Calculated properties

| compound | space group | theory | electron mean free path λ (300 K) [nm] |
|---|---|---|---|
| Sc4AsSe3 | I4/mmm, no. 139 | phonons alone in PBEsol, at 300 K | 5.5 |